DD-PBE0 on HSE06 geometries gives C on O's site in hexagonal La2O3 (P-3m1) (charge 0, spin 1, on the O site with 6 La at a mean 2.73 Å, about C2h symmetry, nucleus: La with 6 O at 2.34 to 2.76 Å and 1 C at 2.79 Å, 2.79 Å from the atom with the most spin, mean of 4 alike) (remark: the isotropic part lacks core polarization) an isotropic ¹³⁹La hyperfine coupling a of 46.4 MHz and an axial ¹³⁹La hyperfine coupling b (A∥ = a + 2b) of 13.7 MHz.